Within LDA, Hf0.5Zr0.5O2 with tungsten on 6.25% of its cation sites and charge-compensating vacancies on 3.12% of its cation sites, in the polar orthorhombic Pca2_1 phase (zero external stress, one special quasi-random Zr15Hf14W2O64 cell, domain-wall-free switching with interchange of the spacer and polar layers) (remark: not checked against measurements) is found to have an energy difference between the reversed and initial states at fixed dopant positions of 8.2 meV per formula unit and a spontaneous polarisation along c, taken as half the switched charge of 59.6 μC/cm2.
Within B3LYP-D4/C-PCM with 12 explicit outer waters, [Si(C6H5O2)(OH)3] in water (tetrahedral, singlet, ligand bound by 1 phenolic O, protonated at phenolic O; ligand, in any protonation state: catecholate) is found to have a mean bond length from Si to the ligand's phenolic O of 1.647 Å, a mean Si–OH bond distance of 1.631 Å, a hydrogen-bond number N_HB (donor: solute, acceptor: outer waters) of 3 and a number of hydrogen bonds donated to the solute by outer-shell water molecules of 4.
Within r²SCAN, migration of the Br interstitial in zinc-blende Si0.5Ge0.5 (an ordered alloy, path: the lowest for long-range travel, charge -1) (remark: a rival form or path lies close; not checked against measurements) is found to have a pressure derivative of the migration barrier, dE_m/dP of 2.0 Å³, a dE_m/dε for in-plane biaxial strain, (001) plane (ε > 0 in tension, min. over orientations) of -49 meV/%, a strain derivative of the migration barrier for biaxial strain in the (001) plane (tensile positive), maximum over orientations of 55 meV/%, a minimum strain derivative of the migration barrier over orientations, uniaxial stress along [110] (tensile strain positive) of -53 meV/% and a highest change in migration barrier per unit tensile strain over all orientations, uniaxial stress along [110] of 91 meV/%.
Within r²SCAN, an O atom (of a hydroxyl; neighbours Ga at 1.96 Å (which has 5 O), Zn at 1.98 Å (4 O); H at 0.968 Å; 0.97 Å from the defect) at interstitial H (charge -1; as a hydroxyl; nearest metals Ga at 2.4 Å, Zn at 2.5 Å, Ga at 3.1 Å, Ga at 3.6 Å and Zn at 3.6 Å) in low-density amorphous structure of InGaZnO4 at 5.24 grams per cubic centimetre (remark: such values missed their lab check; a learned potential made the glass; it may ionize in a larger cell; metals trap two of the electrons, and in HSE06 such forms are almost never as stable as charge +1; includes a lasting rearrangement of the glass; the sign means little, as η is near 1) is found to have a C_Q(¹⁷O) of -6.40 MHz and an EFG asymmetry parameter η of 0.97.
Within transition-state theory on rev-vdW-DF2//r2SCAN+rVV10, the etch step (*O)Si(OH)3 + H2O(g) → *OH + Si(OH)4(g) (H2O breaking the last Si-O back bond; once the site has reacted with 2 H2O) on amorphous SiO2 surface with a coverage of 4.1 OH/nm² (surface Si with pre-reaction bonds to O of 1.61, 1.61, 1.63 and 1.65 Å, of which the 1.63 Å one breaks, lateral cell area 1.45 nm²) (remark: r2SCAN+rVV10 missed its lab check on barriers; one patch of a glass that a learned potential made; one site of one small amorphous model; the surface is metastable, as it has a lower form) is found to have a base-10 logarithm of the reaction rate in s⁻¹ per unoccupied site, starting from the gaseous reactant at 1 Torr and 250 °C of -6.3, a base-10 logarithm of the reaction rate in s⁻¹ per unoccupied site, starting from the gaseous reactant at 1 Torr and 600 °C of -2.9, a log10 of the elementary-step rate constant in s⁻¹ from the adsorbed state at T = 25 °C of -13.2, a log10 of the elementary-step rate constant in s⁻¹ from the adsorbed state at T = 250 °C of -2.5 and a log10 of the elementary-step rate constant in s⁻¹ from the adsorbed state at T = 600 °C of 3.1.
Within r²SCAN, CrB-type YGe (#63) (r2SCAN-optimized geometry with lattice parameters c < a < b) is found to have a ballistic-limit conductance per cross-sectional area, current crossing the (111) plane of 0.495 ×10¹⁵ S/m².
A Ga atom (bonded to 4 O; 3.94 Å from the defect) at an O vacancy holding one H (charge +1; as H on metal; the missing O was bonded to 3 Ga; nearest metals Ga at 1.8 Å, Ga at 2.0 Å, Ga at 2.3 Å, Ga at 3.3 Å and Zn at 3.4 Å) in amorphous gallium-zinc oxide (2:1 Ga:Zn) was studied in r²SCAN (remark: not checked against measurements; a learned potential made the glass; without the cell's charged background, about 0.2 eV higher per unit of positive charge; with the core hole its sign may differ), where its initial-state Ga 1s binding energy relative to the average for gallium in the defect-free film equals -0.09 eV and its initial-state Ga 1s core-level shift (CLS) from the same atom's binding energy in the pristine structure equals -0.02 eV.
Within PBEsol on rescaled r2SCAN geometries, F migration by the interstitial mechanism in NbAl3 (I4/mmm) (remark: not checked against measurements; a lower path may have been missed; the barrier differs much at the rougher settings that chose the path) is found to have an energy barrier to diffusion parallel to the (001) plane uncorrected for zero-point vibrations of 0.38 eV and an energy barrier to diffusion parallel to the (001) plane with zero-point vibrational energy from r2SCAN of 0.36 eV.
Within harmonic transition-state theory on RPBE//rev-vdW-DF2, CH3NCH(O)O* → CH3NCHO* + O* on Cu(111) is found to have a log10 k_fwd (s⁻¹) at 200 °C of 11.7, a log10 k_fwd (s⁻¹) at 300 °C of 11.9, a log10 k_fwd (s⁻¹) at 400 °C of 12.1 and a log10 of the backward rate constant in site⁻¹ s⁻¹ at 300 °C and unit coverages of -1.1.
Within HSE06, B on the C site in 4H-SiC (ground-state structure at each charge state q) (remark: not checked against measurements) is found to have a hydrostatic strain-induced shift in formation energy for charge state q = +1 at ΔV/V = -1.5%, with E_F at the valence band maximum of 102 meV, a hydrostatic strain-induced shift in formation energy for charge state q = +1 at ΔV/V = +1.5%, with E_F at the valence band maximum of -101 meV, a change in defect formation energy at -2% biaxial strain in the (001) plane for charge state +1, with the Fermi level at the VBM of 146 meV, a formation energy at -1% strain under [100] uniaxial stress relative to the unstrained crystal, charge state +1, energetically most favourable orientation, Fermi level at the valence band maximum of 81 meV and a formation energy at +1% strain under [100] uniaxial stress relative to the unstrained crystal, charge state +1, energetically most favourable orientation, Fermi level at the valence band maximum of 13 meV.
An O atom (bonded to 1 In and 2 Zn; 2.15 Å from the defect) at an O vacancy (charge +2; the missing O was bonded to 2 In and 2 Zn; nearest metals In at 2.0 Å, Zn at 2.4 Å, In at 2.5 Å, Zn at 3.2 Å and Zn at 3.3 Å) in amorphous indium gallium zinc oxide with an atomic ratio of In:Ga:Zn = 1:1:2 was studied in r²SCAN (remark: such values missed their lab check; a learned potential made the glass; includes a lasting rearrangement of the glass), where its C_Q(¹⁷O) equals -3.45 MHz and its EFG asymmetry parameter η equals 0.41.
A H–Si defect pair (H(i)–Si(Ga)) in GaAs (charge 0, atom: As with 1 Si at 2.39 Å and 3 Ga at 2.46 to 2.47 Å, 2.4 Å from the defect) was studied in r²SCAN, where its ground-state partial charge on arsenic from Bader analysis equals -0.76 e and its shift in the QTAIM atomic charge of As from its value in the defect-free crystal equals -0.09 e.